Simulation summary

Task: estimate the DFT-PBEsol result for NiO (space group Fm-3m) (remark: not the ground state).
Answer: magnetic moment 0.5 μB per atom

Task: estimate the DFT-PBEsol result for CoAg5 (space group Cmmm) (remark: not the ground state).
Answer: magnetic moment 0.3 μB per atom

Task: estimate the DFT (r2SCAN) result for Ba₃Ni₂O₅ (space group #65) (in the Sr₃Ni₂O₅ lattice).
Answer: magnetic moment 0.0 μB per atom

Q: What does DFT (LDA) give for Gd3Pt2AuIn3 (space group P-62m)?
A: The magnetic moment is 2.4 μB per atom.

Q: What does DFT (r2SCAN) give for Fe2CoPd3Ni2 (space group R3m) (at 6 GPa)?
A: The magnetic moment is 1.3 μB per atom.

Q: What does DFT (r2SCAN) give for LaMn₂Si₂N (space group #65) (uniaxial strain ε = +1% along [100])?
A: The magnetic moment is 0.0 μB per atom.

Task: estimate the MS-B86bl result for Tl₂LiMnH₆ (space group #164).
Answer: magnetic moment 0.2 μB per atom

Q: What does DFT (LDA) give for CsIrF₆ (space group #166)?
A: The magnetic moment is 0.2 μB per atom.